Computed values

rhombohedral zirconium titanium vanadium carbide Zr2Ti2VC5 in R-3m, B_C center (next to 3 Ti and 3 Zr), 1 in every 20 substituted by SOGGA => density of states N(E) averaged over approximately EF ± 0.4 eV 0.273 states/eV per atom
trigonal Sc2Pd3Al intermetallic in P-3m1 by PET-OMat-S (machine-learned potential) => wavenumber of the lowest-lying optical phonon at the Brillouin zone centre (negative if imaginary) 24.07 cm^-1